First-principles data

[LDA] monoclinic MgZn2O3 (Cm, No. 8), La on the Mg site (site 2 of 2), site fraction 1/6: lattice parameter along the a axis = 11.79 Å, b = 3.277 Å, c = 7.666 Å, average of the 4 shortest interatomic distances from the doping site = 2.246 Å, ΔV/V (per-atom volumes) = 4.205 %
[PBE] tetragonal Pb2MoWO8 (I-4, No. 82): isotropic aggregate VP = 3.627 km s⁻¹, transverse sound velocity vt of the polycrystalline aggregate = 1.775 km s⁻¹, Debye temperature from elastic wave velocities = 237.4 K